Calculated properties

At the revPBE level, HgGeO₃ [R3̄c, rhombohedral] shows an average volume per atom of 11.4 Å³/atom.
According to PBE+D3(BJ), a 2D form of CdCl₂ (bilayer, parallel stacking, Cl above subsurface Cl) has a calculated VBM–CBM gap of 3.76 eV.